First-principles data

With PET-OMat-S (machine-learned potential), we obtain for Ti3Ir3Ge2Si in P-62m a volume per atom of 15.1 A^3/atom.

With DFT-LDA, we obtain for CoRhAs2 in #11 a DOS within ~0.2 eV of E_F of 0.644 states/eV per atom.

With DFT-LDA, we obtain for NbNiNO in #129 a DOS within ~0.2 eV of E_F of 0.488 states/eV per atom.

With hybrid DFT (HSE06), we obtain for MgCdO2 in #59 a calculated band-gap energy of 2.50 eV.

Calculations on alpha2-Ti3Al (under biaxial strain of -0.5% in the (11-20) plane) with DFT (r2SCAN) yield a relative change in the (11-20) interplanar spacing of 0.412 %.

Calculations on TaNbRu2Ir4 in #25 with MACE-MPA-0 (machine-learned potential) yield a volume per atom of 15.1 A^3/atom.

With DFT (r2SCAN), we obtain for Fe2WCSn in P4/mmm an enthalpy of formation of 0.24 eV per atom.

Calculations on Mg2PbO4 in #12 with DFT-LDA yield an effective mass of electrons of 0.23 m0.

Calculations on K2NiF4-type Ba2ZrO4 (+3% [001] uniaxial strain) with HSE06+BSE (remark: doubtful: the reference from which the result counts may be unsound) yield an E_B of the lowest-lying direct exciton of 0.503 eV.

With DFT (PBEsol), we obtain for WCr2PtC in #123 (in the WCr2PtN lattice) a DOS within ~0.4 eV of E_F of 0.908 states/eV per atom, a G_H of 170.9 GPa, a Young's modulus (Voigt–Reuss–Hill average) of 429.8 GPa, a largest local magnetic moment (spin contribution) of 0.634 Bohr magnetons, a Poisson's ratio (Hill) of 0.257 and a polycrystalline longitudinal elastic wave velocity v_l of 6.156 km s⁻¹.

Calculations on H3GaNF3 in Aem2 (+2.25% biaxial strain in the (010) plane, other dimensions held) with WC yield an effective mass of electrons of 0.56 m0.

Calculations on Ti2PdNiSi4 in Pm with DFT (PBEsol) yield a DOS within ~0.2 eV of E_F of 0.402 states/eV per atom.

With DFT-LDA, we obtain for C10H4Cl2N2S in #2 a calculated E_g (direct) of 1.623 eV.

With r2SCAN+D3(BJ), we obtain for TaPtSe4 in #10 (under 1 GPa pressure) a volume per atom of 22.1 A^3/atom.

Calculations on MgPd5Al4 in P4/mmm with SevenNet-0 (machine-learned potential) yield a G_H of 28.48 GPa, a Young's modulus (Voigt–Reuss–Hill average) of 79.97 GPa, a stiffness matrix element C11 of 160.2 GPa, a stiffness matrix element C12 of 127.0 GPa, a stiffness matrix element C13 of 129.3 GPa and a stiffness matrix element C33 of 156.6 GPa.

With PET-OMat-S (machine-learned potential), we obtain for Sc7P3 in #186 a volume per atom of 19.8 A^3/atom.